At the HSE12 level, the (100) surface of monoclinic AgPb₂ClBr₄ (C2/m) (5.9 Å thick film) shows an ionization potential of 6.73 eV.
At the HSE06 level, the (110) surface of orthorhombic SrMg₂CrN₄ (Pmn2₁) (8.8 Å thick film) shows an ionization potential of 3.27 eV.
According to PBEsol, the (112̄0) surface of rhombohedral Ga₃AlP₂Sb₂ (R3m) (8.2 Å thick film) has an ionization potential of 4.96 eV.
According to HSE06, the (100) surface of orthorhombic In₃Ga₂P₅ (Imm2) (8.0 Å thick film) has an ionization potential of 5.72 eV.
According to PBEsol, the (112̄0) surface of rhombohedral Mg₂Cd₃S₃Se₂ (R3m) (8.3 Å thick film) has an ionization potential of 5.92 eV.
At the HSE06 level, the (110) surface of InAlS2 (C2/m) (15.2 Å film) shows an ionization potential of 5.12 eV.
At the HISS level, the (010) surface of monoclinic In₄GaPAs₄ (Cm) (6.3 Å thick film) shows an ionization potential of 5.61 eV.
At the HISS level, the (112̄0) surface of trigonal Ac₂S₂Te (P3̄m1) (9.7 Å thick film) shows an ionization potential of 5.10 eV.
At the TM level, a (001)-cut slab of Tl₂ZrBr₆ (thickness ≈ 12 Å, indices referred to the ordered cell, Cl substituted for the outermost Br) shows an ionization potential of 6.61 eV.
According to HISS, the (001) surface of monoclinic potassium tantalum oxide (C2/c) (10.5 Å thick film) has an ionization potential of 7.76 eV.
According to HSE06, the (010) surface of monoclinic Sr₂Ag₂ZrS₅ (C2/m) (7.7 Å thick film) has an ionization potential of 6.05 eV.
According to r²SCAN+rVV10, a 2D sheet of Sn₅S₆Se₄ has an ionization potential of 6.54 eV.